Q: What does r2SCAN+rVV10 and r2SCAN give for calcium amidoborane (space group C2, No. 5) (remark: signs depend on the cell's orientation)?
A: The piezo constant e14 is -0.14 C m⁻², the piezo constant e16 is -0.31 C m⁻², the piezo constant e21 is -0.06 C m⁻², the piezo constant e22 is -0.42 C m⁻², the piezo constant e23 is 0.12 C m⁻² and the piezo constant e25 is -0.05 C m⁻².

Task: estimate the r2SCAN+U and HSE06 result for HfV3O9 (space group Cc, No. 9) (remark: signs depend on the cell's orientation).
Answer: piezo constant e31 -0.14 C m⁻², piezo constant e32 -0.17 C m⁻², piezo constant e33 0.01 C m⁻² and piezo constant e35 0.02 C m⁻²